Computed values

SOGGA run on Sc-Zr-Fe compound ScZr₂Fe, (001)-oriented slab, thickness ≈ 8 Å, indices referred to the ordered cell, Ru substituted for the outermost Fe finished: density of states within about 0.2 eV of the Fermi level = 1.341 states/eV per atom